Computed values

[SCAN+rVV10] Y₃GeTe₂ in P-3m1 (remark: doubtful: it includes the strain energy of another functional's geometry): E_f = -1.4 eV per atom